O vacancy with added H near the amorphous ZrO2/amorphous Al2O3 interface, at a depth of 0.1 Å in amorphous Al2O3 from interface 1; TASK (remark: one site in one model; the same calculation in HSE06 missed its lab check); Fermi level above the amorphous ZrO2 VBM at which charge states 0 and -1 have equal formation energy 4.41 eV